## Ba3O2F in Immm
r²SCAN results
ε″ (interband, 0.5 eV): 2.2
ε″ (interband, 0.75 eV): 0.86
ε″ (interband, 1 eV): 0.53
ε″ (interband, 1.25 eV): 0.41
ε″ (interband, 1.5 eV): 0.30
ε″ (interband, 2 eV): 0.10

## rhombohedral Ga4Ir2RhBa in R-3m, rhombohedral
r²SCAN results
5p-projected electron count per Ba site in the occupied bands: 5.9
EF-referenced center of mass of the occupied Ba 5p partial DOS: -13.59 eV
4d-projected electron count per Rh site in the occupied bands: 8.4
EF-referenced center of mass of the occupied Rh 4d partial DOS: -2.86 eV
5d-projected electron count per Ir site in the occupied bands: 8.1
EF-referenced center of mass of the occupied Ir 5d partial DOS: -2.70 eV